First-principles data

compound, symmetry, system, method, remark, result
the gas-phase reaction GaCl2(NEt2) → GaCl(NEt2) + Cl, -, -, a collision-limit estimate on CCSD(T)//PBE0-D3(BJ), not checked against measurements, log10 of an upper bound on the high-pressure rate constant in s⁻¹ (200 °C) -29.3; log10 of an upper bound on the high-pressure rate constant in s⁻¹ (300 °C) -21.1; log10 of an upper bound on the high-pressure rate constant in s⁻¹ (400 °C) -15.4
beta-Si3N4, P6_3/m, "N antisite on the Si site (N_Si), net spin moment: 0 μB for charge -1, 1 μB for charge -2", HISS, such values missed their lab check, vertical emission energy if radiative (electron capture at charge -1) 2.05 eV; vertical photoionization energy (electron release from charge -2) 4.55 eV; vertical emission energy if radiative (hole capture at charge -2) 2.07 eV; vertical photoionization energy (hole release from charge -1) 4.58 eV
amorphous InGaZnO4 (cooled at 3 K/ps), -, "O atom (bonded to 1 In, 1 Ga and 2 Zn; 2.87 Å from the defect) at an O vacancy holding two H (charge +2; as one H on metal and a hydroxyl; the missing O was bonded to 3 Ga; nearest metals Ga at 1.6 Å, Ga at 2.1 Å, Ga at 2.7 Å, Ga at 2.9 Å and In at 3.4 Å)", r²SCAN, such values missed their lab check; a learned potential made the glass; includes a lasting rearrangement of the glass, quadrupole coupling C_Q of ¹⁷O -2.99 MHz; field-gradient asymmetry η 0.46
aqueous reaction of water with the GaAs model cluster Ga(OH)2(H2O)-AsH2 that breaks the Ga–As bond, -, "1 further explicit water, in pure water, hydrolysis", ωB97M-V/SMD//B3LYP-D4, this method missed its lab check; includes the metal's uptake of water; the metal may hold too few waters, "Gibbs energy of the reactant complex relative to the separated reactants (25 °C) 6.1 kJ/mol; Gibbs energy of the first transition state relative to the separated reactants (3 H transfers, 25 °C) 83.4 kJ/mol; Gibbs energy of the intermediate relative to the separated reactants (with the bond whole and no new group other than water on the metal, 25 °C) 34.1 kJ/mol; Gibbs energy of the second transition state relative to the separated reactants (Ga-O forms and Ga-As breaks, 25 °C) 63.0 kJ/mol; Gibbs energy of the product complex relative to the separated reactants (25 °C) 17.9 kJ/mol"
RuAl, Pm-3m, "in biaxial tension in (100), equal strains in the plane, free along its normal", r²SCAN, "run without spin, though a magnetic state lies lower at the highest stress", distance between the Ru-Ru neighbours that the load stretches most (at 10% biaxial strain) 3.279 Å
wurtzite-structure GaN containing 16.7 at.% magnesium and 16.7 at.% silicon relative to total cations, -, "cell and ions relaxed to zero stress, single Ga32Mg8Si8N48 SQS cell", r²SCAN+rVV10, -, effective coordination number of Ga 3.9; mean bond length of Ga 1.938 Å; effective coordination number of Mg 3.9; mean bond length of Mg 2.033 Å; effective coordination number of Si 3.9; mean bond length of Si 1.773 Å
amorphous SiO2 with 4.1 OH per 100 Å² of surface, -, "reaction O-H* + MoO2Cl2 → O-MoO2Cl* + HCl at a full inhibitor layer of pyridine (bound by pyridine → pyridine*; 2.1 per nm²), less one molecule per cell,, A = 1.45 nm² per cell", r²SCAN+rVV10, one patch of a glass that a learned potential made; the slab has a lower form, reacting H-Cl distance at the transition state 1.46 Å; reacting Mo-O distance at the transition state 2.03 Å; reacting O-H distance at the transition state 1.31 Å; reacting Mo-Cl distance at the transition state 2.91 Å
a-InGaZnO (In:Ga:Zn = 3:1:2), -, "In atom (bonded to 5 O at 2.09 to 2.31 Å), undefected host, quenched structure no. 2", r²SCAN, "such values missed their lab check, which had only other elements; a learned potential made the glass", quadrupole coupling C_Q of ¹¹⁵In -207 MHz; field-gradient asymmetry η 0.62
gas-phase dissociative electron attachment e⁻ + Zr(tBu)Cl3 → ZrCl3⁻ + tBu, -, -, B2GP-PLYP-D3(BJ)//ωB97X-D3(BJ), not checked against measurements; a ground state's spin is unsure; spin-contaminated, thermochemical threshold energy at 0 K 1.45 eV
4H-SiC, -, "complex formed by a Si monovacancy and an interstitial F atom (V_Si–F_i), 4H polytype, charge -2, spin 1/2, on the quasi-cubic site of Si, about Cs symmetry, nucleus: F with 1 C at 1.42 Å, part of the defect, 2.37 Å from the atom with the most spin", r²SCAN on HSE06 geometries, -, net spin on the atom (in its Voronoi cell) 0.040 electrons
Si27C18O45H54 model of porous organosilicate glass (SiCOH) with two methyls for every three silicon atoms, -, "reaction Si-CH3 + H2 → Si-H + CH4 of one molecule with one Si-CH3 bond, attack at the Si of one SiO3C1 unit, 1.83 Å bond picked for low final-state energy, leaving C attached to 3 H and 1 Si at 110°, 110° and 111° to this bond", transition-state theory on r²SCAN+rVV10, not checked against measurements; the glass is a bond-switching model; other bonds change too; no tunnelling or back reaction, "log10 of the prefactor in s⁻¹ (including the zero-point term, 25 °C) 11.9; log10 of the rate constant in s⁻¹ (once the molecule is beside the bond, 400 °C) -8.4; log10 of the rate per bond in s⁻¹ (in equilibrium with the gas at 1 bar, 400 °C) -16.2; log10 of the prefactor in s⁻¹ (including the zero-point term, 400 °C) 11.7; log10 of the rate constant in s⁻¹ (once the molecule is beside the bond, 900 °C) 0.0; log10 of the rate per bond in s⁻¹ (in equilibrium with the gas at 1 bar, 900 °C) -6.5"
ZrF4(-111) in the β phase, -, "reaction Zr(acac)2* + F* + Sn(acac)2(g) → Zr(acac)3* + SnF(acac)(g) at a top Zr atom (originally bonded to 6 F), surface area of 1.80 nm² per cell", RPBE//r²SCAN+rVV10, not checked against measurements, reaction energy of the ligand's uptake 0.48 eV
bare Ir(111), -, "Cl atom (bonded to Ga) of intact adsorbed GaCl3, coverage 0.98 per nm²", r²SCAN+rVV10, "at best metastable, as a reacted form is lower", bond length Cl-Ga 2.13 Å; height above the adsorbate-free surface's top heavy atom 4.2 Å
the aqueous cleavage of the Si-O bond of Si(OSiH3)F2-OSiH3 (a cluster model of SiO2) by two HF, -, "3 further explicit waters, etchant at 1 mol/L, its parts already together, associative path", PBE0-D3(BJ)/SMD//B3LYP-D4, "this method missed its lab check; in ωB97M-V/SMD it lies below a neighboring minimum, so is no barrier from that side", "Gibbs energy of the second transition state relative to the separated reactants (2 H transfers, 25 °C) 44.1 kJ/mol"
Cu (fcc) sigma-9 (221)[1-10] symmetric tilt boundary containing Ag, -, "solute on the Cu site 3.4 Å away from the interface plane, boundary area of 0.77 nm² per solute atom", r²SCAN, this method missed its lab check, segregation energy from a substitutional site in bulk Cu (negative if bound) -0.06 eV
zinc-blende AlP, F-43m, Sn on P's site, DD-RSH-CAM, -, "distance from the Sn atom to its nearest neighbour, Al (charge +2) 2.59 Å; displacement of the Sn atom from the lattice site (charge +2) 0.23 Å; distance from the Sn atom to its nearest neighbour, Al (charge +1) 2.59 Å; displacement of the Sn atom from the lattice site (charge +1) 0.10 Å"
an adlayer of CH3 on Mo/Si-terminated tetragonal MoSi2(110), -, 1.25 nm² cell, rev-vdW-DF2, not checked against measurements, mean adsorption energy per adsorbate (negative if bound) (0.8 per nm²) -2.06 eV; mean adsorption energy per adsorbate (negative if bound) (5.6 per nm²) -2.05 eV; mean adsorption energy per adsorbate (negative if bound) (7.2 per nm²) -1.99 eV
"interstitial metal atom, Sr, in a-SiN:H with hydrogen concentration of 20 at.%", -, EF = Eg/2 above the VBM, r²SCAN, not checked against measurements; the glass is a bond-switching model; no lower charge was tried; the guest binds to a flaw of the glass in some cells, most stable charge state 0.00 e
isolated neutral I–Re diatomic system, -, "pair energy minus the sum of the isolated-atom energies, lowest state found", scalar-relativistic Hartree-Fock, "not checked against measurements; lacks spin-orbit coupling, which matters here", interaction energy (2 Å apart) 4.738 eV; interaction energy (2.2 Å apart) 0.641 eV; interaction energy (2.4 Å apart) -1.247 eV
"CH2OH(ads) → CH2(ads) + OH(ads) on δ-Ni2Si(100) with Ni termination, axes b < a < c", -, -, optB88-vdW//rev-vdW-DF2, the same calculation in rev-vdW-DF2 missed its lab check, activation barrier from the adsorbed reactant 0.52 eV
zinc-blende SiGe, F-43m, "Mn on Si's site, an ordered alloy, net spin 3 μB at charge 0 and 4 μB at charge -1", r²SCAN, may be a broken-symmetry spin state; such values missed their lab check, emission width at 0 K (electron capture at charge 0) 0.07 eV; emission width at 0 K (hole capture at charge -1) 0.05 eV
ferroelectric Pca2_1 Hf0.5Zr0.5O2(001) film sandwiched between Ti-terminated TiN(111) electrodes under short-circuit conditions, -, "8 cation planes thick, ordered alloy, rock-salt TiN strained to fit the film, abrupt single-domain model, polarization counted from cubic fluorite, with 1 O removed for each outermost cation at its top interface, polarized away from the top interface", PBEsol on r²SCAN+rVV10 geometries, not checked against measurements; the film became distorted at an interface; the reference film became distorted at an interface, shift of the top interface's electron barrier from the stoichiometric interface's 0.20 eV
gas-phase reaction Ru(tmm)(CO)3 → Ru(CO)3 + tmm, -, tmm: trimethylenemethane, r²SCAN-D4//PBE0-D3(BJ), "not checked against measurements; a species has a lower, rearranged form", reaction enthalpy at 298 K 402.3 kJ/mol
"an extra In atom in amorphous SiO2 of ordinary density, built by bond switching", -, "charge +2, Fermi level at mid-gap, mean over cells' lowest sites", r²SCAN+rVV10 on r²SCAN geometries, not checked against measurements; the glass is a bond-switching model, solution energy (against bulk In) 3.48 eV; solution energy (against a free In atom) 0.84 eV